{"formula": "K3WS4", "sg": "I-43m", "case": "(001) surface, 7.6 Å film", "xc": "HSE06", "remark": "doubtful: it includes the strain energy of another functional's geometry", "surface energy [J/m²]": 0.21}
{"formula": "VSnS2Se2", "sg": "Pm", "xc": "PBEsol+SOC", "density of states within about 0.4 eV of the Fermi level [states/eV per atom]": 0.545, "largest spin moment on one atom [μB]": 0.956, "largest orbital moment on one atom, in size [μB]": 0.021}
{"formula": "NbMoPt14", "sg": "P4/mmm", "case": "neutral vacancy on the Pt sublattice (site 4 of 5), 32-atom cell", "xc": "r²SCAN", "mean outward shift of the defect site's first shell of neighbours [Å]": -0.070, "largest shift of a host atom [Å]": 0.081}
{"formula": "LaCu2GaGe", "sg": "I4mm", "case": "Zn substituting for Ga, 1 in 5", "xc": "HSE06", "density of states within about 0.4 eV of the Fermi level [states/eV per atom]": 0.316}
{"formula": "dimagnesium silicate", "sg": "Fd-3m", "xc": "PBEsol", "calculated band gap [eV]": 4.94, "measured": "Mg2SiO4 (forsterite, Pnma): band gap 8.7 eV (300 K, normal-incidence specular reflectance)"}
{"formula": "Ti6CO2", "sg": "P-31m", "case": "N substituting for O, 1 in 6", "xc": "MACE-MPA-0 (machine-learned potential)", "substitution energy [eV]": 1.69}
{"formula": "La2WO6", "sg": "P21/c", "case": "Cl substituting for O (site 2 of 3), 8.33% Cl", "xc": "PBEsol", "remark": "doubtful: two programs disagree under PBEsol", "largest spin moment on one atom [μB]": 0.298}
{"formula": "MgSc2In", "sg": "C2/m", "xc": "WC", "density of states within about 0.4 eV of the Fermi level [states/eV per atom]": 0.894}
{"formula": "dipalladium silicide", "sg": "P4/nmm", "case": "(100)-oriented surface, 3.7 Å film", "xc": "LDA", "density of states within about 0.2 eV of the Fermi level [states/eV per atom]": 0.389}
{"formula": "ordered Hf0.5Ti0.5Au", "sg": "C2/m", "xc": "PBEsol", "density of states within about 0.4 eV of the Fermi level [states/eV per atom]": 0.869, "spin polarisation near the Fermi level [%]": 12.71, "shear modulus (Hill average) [GPa]": 39.99, "Young's modulus (Hill average) [GPa]": 110.7, "highest zone-centre vibration of the computed cell [cm⁻¹]": 246.8, "largest spin moment on one atom [μB]": 0.768}
{"formula": "Mg2Ag5Cu", "sg": "Pbam", "case": "Au replacing Mg, 1 in 8", "xc": "PBEsol", "substitution energy [eV]": 0.40}
{"formula": "SnGe5", "sg": "Pmm2", "case": "neutral vacancy on the Ge sublattice (site 7 of 7), 24-atom cell", "xc": "r²SCAN", "mean outward shift of the defect site's first shell of neighbours [Å]": -0.348, "largest shift of a host atom [Å]": 0.421}
{"formula": "CdAlSbS", "sg": "R3m", "xc": "PBEsol", "energy of formation [eV per atom]": -0.42}
{"formula": "Ca2MgCu3Sn4", "sg": "C222", "case": "Li replacing Ca, 1 in 6", "xc": "LDA", "density of states within about 0.4 eV of the Fermi level [states/eV per atom]": 0.378}
{"formula": "hexagonal Mn3Ge", "case": "Sc replacing Mn, 1 in 18", "xc": "PBEsol", "density of states within about 0.4 eV of the Fermi level [states/eV per atom]": 1.107, "spin polarisation near the Fermi level [%]": 20.19, "net spin moment of the cell [μB]": 25.94, "largest spin moment on one atom [μB]": 1.785}
{"formula": "La2TaN3O", "sg": "Immm", "xc": "PBEsol", "shear modulus (Hill average) [GPa]": 95.90, "Young's modulus (Hill average) [GPa]": 246.5, "Poisson's ratio (Hill average)": 0.285, "longitudinal speed of sound in a polycrystal [km/s]": 6.160, "transverse speed of sound in a polycrystal [km/s]": 3.377}
{"formula": "MgPt2Al", "sg": "I4/mmm", "case": "Ag substituting for Mg, 1 in 8", "xc": "LDA", "density of states within about 0.4 eV of the Fermi level [states/eV per atom]": 0.268}
{"formula": "stishovite (SiO2)", "sg": "P42/mnm", "case": "Au substituting for Si, 1 in 16", "xc": "r²SCAN", "lattice constant a [Å]": 4.238, "lattice constant c [Å]": 2.697, "mean distance from the doped site to its 6 nearest neighbours [Å]": 1.990, "change in volume per atom [%]": 3.639}
{"formula": "LuCu2O4", "sg": "I41/a", "xc": "AM05", "density of states within about 0.4 eV of the Fermi level [states/eV per atom]": 0.452, "spin polarisation near the Fermi level [%]": 13.23, "largest spin moment on one atom [μB]": 0.155}
{"formula": "FePt2", "sg": "I4/mmm", "case": "(101)-oriented surface, 13.2 Å film", "xc": "HSE06", "calculated band gap [eV]": 0.00}
{"formula": "ordered Mg0.5Zn0.5O", "sg": "I-42d", "case": "neutral vacancy on the Mg sublattice, under +0.75% of biaxial strain in the (001) plane, 32-atom cell", "xc": "PBEsol", "net spin moment of the cell [μB]": 2, "largest spin moment on one atom [μB]": 0.340}
{"formula": "BaTaRhO6", "sg": "P312", "case": "(11-20) surface, 7.9 Å film", "xc": "r²SCAN", "electron affinity [eV]": 5.66}
{"formula": "CuCo2Te4", "sg": "I41/amd", "xc": "PBEsol", "density of states within about 0.4 eV of the Fermi level [states/eV per atom]": 0.424}
{"formula": "Ba3IrO6", "case": "(010) film, about 12 Å thick (on the ordered crystal's own axes), with Se for the outermost O", "xc": "r²SCAN", "net moment [μB per atom]": 0.20}